HSE06 predicts that the point defect $\mathrm{Ir_{Ga}}$ in wurtzite GaN in P6$_3$mc, #186 (charge state 0, S = 1, approximately Cs symmetry) has a net spin on all the Ga atoms of 0.12 electrons, a net spin on all the Ir atoms of 1.25 electrons and a net spin on all the N atoms of 0.63 electrons.

HSE06 gives the point defect $\mathrm{Hg_{Ga}}$ in 3C-GaP (q = 0, S = 1/2, approximate Cs symmetry) (remark: probably depends on the cell's size; sensitive to the k-mesh) a net spin on all the Ga atoms of 0.07 electrons, a net spin on all the Hg atoms of 0.05 electrons and a net spin on all the P atoms of 0.88 electrons.

r2SCAN on HSE06 geometries gives the $\mathrm{Mg_{Ga}}$–$\mathrm{Zn_{Ga}}$ complex in monoclinic Ga$_2$O$_3$ (charge 0, spin 1, on the Ga site with 4 O at a mean 1.84 Å and the Ga site with 6 O at a mean 2.00 Å, about C1 symmetry) (remark: the ground state is unsure) a net spin on all the Ga atoms of -0.04 electrons, a net spin on all the Mg atoms of 0.00 electrons, a net spin on all the O atoms of 2.02 electrons and a net spin on all the Zn atoms of 0.02 electrons.

HSE06 gives the point defect $\mathrm{Re_{Ga}}$ in GaInO$_4$Zn in P2/m, #10 (ordered Ga/Zn rows, net charge +2, S = 1 spin state, roughly Cs-symmetric) a net spin on all the Ga atoms of 0.01 electrons, a net spin on all the In atoms of 0.01 electrons, a net spin on all the O atoms of 0.53 electrons, a net spin on all the Re atoms of 1.43 electrons and a net spin on all the Zn atoms of 0.01 electrons.